Calculated properties

According to r²SCAN+rVV10, ZnAg$_{2}$SiSe$_{4}$ [Pc, monoclinic] has an incompressibility of 60 GPa.
According to DFT (r2SCAN), AlCo$_{5}$ [P$\bar{6}$2m, hexagonal] has an incompressibility of 202 GPa.
According to r²SCAN+D4, As$_{2}$Te$_{2}$Se [C2/m, monoclinic] has an incompressibility of 23 GPa.
According to DFT (r2SCAN), Re$_{2}$NaO$_{6}$ [P4/mmm, tetragonal] has an incompressibility of 251 GPa.